First-principles data

| formula | space group | system | theory | work function Φ [eV] |
|---|---|---|---|---|
| monoclinic Cu5Pd7(100) | C2/m, No. 12 | 10.8 Å film | HSE12s | 4.80 |